DFT results

r²SCAN predicts that the 24 In atoms in amorphous InGaZnO4 of low density (5.53 g/cm³) (defect-free, quenched sample 4) (remark: not checked against measurements; a learned potential made the glass) has an initial-state In 1s core-level shift (CLS) from the mean binding energy of all In sites, averaged over the 16 with 5 O nearest neighbours of -0.03 eV and an initial-state In 1s core-level shift (CLS) from the mean binding energy of all In sites, averaged over the 8 with 6 O nearest neighbours of 0.07 eV. r²SCAN predicts that the 42 In atoms in amorphous In-Ga-Zn oxide (In:Ga:Zn = 3:1:1) (defect-free, quenched sample 3) (remark: not checked against measurements; a learned potential made the glass) has an initial-state In 1s core-level shift (CLS) from the mean binding energy of all In sites, averaged over the 18 with 5 O nearest neighbours of 0.08 eV and an initial-state In 1s core-level shift (CLS) from the mean binding energy of all In sites, averaged over the 23 with 6 O nearest neighbours of -0.06 eV. r²SCAN gives the 28 In atoms in amorphous In-Ga-Zn-O (In:Ga:Zn = 2:2:1) (pristine structure from quench run 2) (remark: not checked against measurements; a learned potential made the glass) an initial-state In 1s core-level shift (CLS) from the mean binding energy of all In sites, averaged over the 14 with 5 O nearest neighbours of 0.12 eV and an initial-state In 1s core-level shift (CLS) from the mean binding energy of all In sites, averaged over the 11 with 6 O nearest neighbours of -0.16 eV. r²SCAN gives the 48 In atoms in amorphous In-Ga-Zn-O (In:Ga:Zn = 4:1:1) (pristine structure from quench run 1) (remark: not checked against measurements; a learned potential made the glass) an initial-state In 1s core-level shift (CLS) from the mean binding energy of all In sites, averaged over the 3 with 4 O nearest neighbours of 0.35 eV, an initial-state In 1s core-level shift (CLS) from the mean binding energy of all In sites, averaged over the 24 with 5 O nearest neighbours of 0.04 eV and an initial-state In 1s core-level shift (CLS) from the mean binding energy of all In sites, averaged over the 21 with 6 O nearest neighbours of -0.10 eV. r²SCAN gives the 18 In atoms in amorphous In-Zn oxide (In:Zn = 1:3) (defect-free, quenched sample 1) (remark: not checked against measurements; a learned potential made the glass) an initial-state In 1s core-level shift (CLS) from the mean binding energy of all In sites, averaged over the 8 with 5 O nearest neighbours of 0.09 eV and an initial-state In 1s core-level shift (CLS) from the mean binding energy of all In sites, averaged over the 9 with 6 O nearest neighbours of -0.11 eV. r²SCAN gives the 54 In atoms in amorphous In-Ga oxide (In:Ga = 3:1) (defect-free, quenched sample 2) (remark: not checked against measurements; a learned potential made the glass) an initial-state In 1s core-level shift (CLS) from the mean binding energy of all In sites, averaged over the 20 with 5 O nearest neighbours of 0.00 eV and an initial-state In 1s core-level shift (CLS) from the mean binding energy of all In sites, averaged over the 31 with 6 O nearest neighbours of -0.01 eV. r²SCAN gives the 28 In atoms in amorphous In-Ga-Zn-O (In:Ga:Zn = 2:1:2) (pristine structure from quench run 3) (remark: not checked against measurements; a learned potential made the glass) an initial-state In 1s core-level shift (CLS) from the mean binding energy of all In sites, averaged over the 13 with 5 O nearest neighbours of 0.08 eV and an initial-state In 1s core-level shift (CLS) from the mean binding energy of all In sites, averaged over the 15 with 6 O nearest neighbours of -0.07 eV. r²SCAN predicts that the 72 In atoms in a-In₂O₃ (pristine structure from quench run 1) (remark: not checked against measurements; a learned potential made the glass) has an initial-state In 1s core-level shift (CLS) from the mean binding energy of all In sites, averaged over the 35 with 5 O nearest neighbours of 0.02 eV and an initial-state In 1s core-level shift (CLS) from the mean binding energy of all In sites, averaged over the 35 with 6 O nearest neighbours of -0.03 eV. r²SCAN predicts that the 36 In atoms in amorphous In-Ga-Zn-O (In:Ga:Zn = 3:1:2) (pristine structure from quench run 3) (remark: not checked against measurements; a learned potential made the glass) has an initial-state In 1s core-level shift (CLS) from the mean binding energy of all In sites, averaged over the 17 with 5 O nearest neighbours of 0.01 eV and an initial-state In 1s core-level shift (CLS) from the mean binding energy of all In sites, averaged over the 18 with 6 O nearest neighbours of -0.02 eV.